{"compound": "orthorhombic ordered CdSe0.5Te0.5(010) surface", "space_group": "Pmn21, No. 31", "system": "8.9 Å film", "method": "BLYP", "electron affinity [eV]": 3.90}
{"compound": "orthorhombic ordered AlAs0.5Sb0.5(010) surface", "space_group": "Pmc21, No. 26", "system": "14.4 Å film", "method": "HSE06", "electron affinity [eV]": 3.91}
{"compound": "orthorhombic ordered PbS0.4Se0.6(010) surface", "space_group": "Immm, No. 71", "system": "12.1 Å film", "method": "r2SCAN", "electron affinity [eV]": 3.13}
{"compound": "orthorhombic SnCdSCl2", "space_group": "Cmcm, No. 63", "system": "two-dimensional (2D) nanosheet, 1 layer", "method": "HSE12s", "electron affinity [eV]": 2.84}
{"compound": "trigonal CoAs2O6(11-20) surface", "space_group": "P-31m, No. 162", "system": "4.8 Å film", "method": "HSE06", "remark": "not the ground state", "electron affinity [eV]": 5.10}
{"compound": "rhombohedral ordered Mg0.5Cd0.5S0.5Te0.5(11-20) surface", "space_group": "R3m, No. 160", "system": "4.3 Å film", "method": "r2SCAN", "electron affinity [eV]": 3.16}
{"compound": "triclinic LiCdBO3 (lithium cadmium borate)", "space_group": "P-1, No. 2", "system": "(110) face, 13.1 Å film", "method": "r2SCAN+D3(BJ)", "electron affinity [eV]": 2.47}
{"compound": "Sb2STe2", "system": "two-dimensional (2D) nanosheet", "method": "HISS+SOC", "remark": "doubtful", "electron affinity [eV]": 4.52}
{"compound": "triclinic InSb2Se(010) surface", "space_group": "P-1, No. 2", "system": "13.9 Å film", "method": "r2SCAN", "electron affinity [eV]": 3.92}
{"compound": "trigonal uranium bismuth oxide (UBi2O6)", "space_group": "P-3m1, No. 164", "system": "(10-11) face, 9.5 Å film", "method": "HSE06", "electron affinity [eV]": 3.38}
{"compound": "monoclinic ordered Mg0.5Cd0.5S0.25Te0.75(010) surface", "space_group": "Cm, No. 8", "system": "4.4 Å film", "method": "r2SCAN+D4", "electron affinity [eV]": 3.12}
{"compound": "trigonal ordered Ga0.5Al0.5Se0.5S0.5", "space_group": "P-3m1, No. 164", "system": "two-dimensional (2D) nanosheet, 2 layers", "method": "r2SCAN+D3(BJ)", "electron affinity [eV]": 4.39}
{"compound": "orthorhombic Hg2CdSe2Te(100) surface", "space_group": "Cmc21, No. 36", "system": "13.2 Å film", "method": "HSE06", "electron affinity [eV]": 4.41}
{"compound": "rhombohedral rubidium thallium iodide (RbTlI2)", "space_group": "R-3m, No. 166", "system": "(10-10) face, 5.8 Å film", "method": "r2SCAN", "remark": "doubtful: a label or description may not fit the structure that was computed", "electron affinity [eV]": 2.38}
{"compound": "tetragonal rubidium potassium magnesium hydride (RbKMgH4)", "space_group": "I4mm, No. 107", "system": "(100) face, 6.1 Å film", "method": "r2SCAN", "electron affinity [eV]": 0.66}
{"compound": "monoclinic Li2PbO3 (lithium metaplumbate)", "space_group": "C2/c, No. 15", "system": "(010) face, 13.9 Å film", "method": "HSEsol", "electron affinity [eV]": 3.81}
{"compound": "monoclinic ordered In0.6Ga0.4P0.2As0.8(010) surface", "space_group": "Cm, No. 8", "system": "4.2 Å film", "method": "LDA", "electron affinity [eV]": 3.71}
{"compound": "trigonal AlSCl", "space_group": "P3m1, No. 156", "system": "two-dimensional (2D) nanosheet, 3 layers", "method": "HSE06+D3", "remark": "doubtful", "electron affinity [eV]": 6.99}
{"compound": "monoclinic Bi2STeI2", "space_group": "Pm, No. 6", "system": "two-dimensional (2D) nanosheet, 1 layer", "method": "HSE06+D3", "remark": "doubtful", "electron affinity [eV]": 4.54}
{"compound": "cubic NpO2 (neptunium dioxide)", "space_group": "Fm-3m, No. 225", "system": "(111) face, 12.3 Å film", "method": "r2SCAN", "electron affinity [eV]": 3.65}
{"compound": "orthorhombic Ag2SiSe3(100) surface", "space_group": "Cmc21, No. 36", "system": "18.0 Å film", "method": "revTPSS", "electron affinity [eV]": 4.20}
{"compound": "tetragonal Ca2AsH(100) surface", "space_group": "P4/nmm, No. 129", "system": "10.9 Å film", "method": "r2SCAN+D3(BJ)", "electron affinity [eV]": 1.58}
{"compound": "tetragonal silver cadmium iodide(101) surface", "space_group": "I-42m, No. 121", "system": "22.7 Å film", "method": "HSE06", "electron affinity [eV]": 3.66}
{"compound": "tetragonal AgNa2PO4(100) surface", "space_group": "I-42m, No. 121", "system": "12.1 Å film", "method": "BLYP", "electron affinity [eV]": 3.70}
{"compound": "ordered Mg0.2Cd0.2Zn0.6Te", "system": "(010)-oriented film, about 9 Å thick (on the ordered crystal's own axes)", "method": "optPBE-vdW", "electron affinity [eV]": 3.66}
{"compound": "monoclinic Ba2CN2Br2(010) surface", "space_group": "C2/m, No. 12", "system": "4.6 Å film", "method": "r2SCAN", "electron affinity [eV]": 1.53}
{"compound": "orthorhombic HgSr2AsSb(100) surface", "space_group": "Cmc21, No. 36", "system": "4.6 Å film", "method": "TASK", "electron affinity [eV]": 2.12}
{"compound": "tetragonal GaIn4NAs4(100) surface", "space_group": "I-4, No. 82", "system": "13.6 Å film", "method": "HSE06", "electron affinity [eV]": 4.07}
{"compound": "monoclinic Ge5Si(110) surface", "space_group": "C2/m, No. 12", "system": "7.6 Å film, hydrogen-capped", "method": "mBEEF", "remark": "doubtful: the k-points may have missed a band edge, or a crossing of bands", "electron affinity [eV]": 3.05}
{"compound": "MnTiF6", "space_group": "Fm-3m", "system": "(001) surface, 7.9 Å film", "method": "r2SCAN", "electron affinity [eV]": 5.15}
{"compound": "Ga2PBi", "space_group": "I-42d", "system": "(110) surface, 4.2 Å film", "method": "WC", "electron affinity [eV]": 3.65}
{"compound": "monoclinic Ga5InTe4S2", "space_group": "Cm, No. 8", "system": "two-dimensional (2D) nanosheet, 3 layers", "method": "HSE06+D3(BJ)", "remark": "doubtful", "electron affinity [eV]": 3.87}